compound & symmetry & system & functional & result \\
\hline
Hf2CSi & #59 & at 6 GPa & r²SCAN+SOC & density of states within about 0.2 eV of the Fermi energy 0.208 states/eV per atom \\
La2ScAlO6 & #12 & +3% biaxial strain in (100), no Poisson relaxation & GGA-PBEsol & electron effective mass 0.94 m₀ \\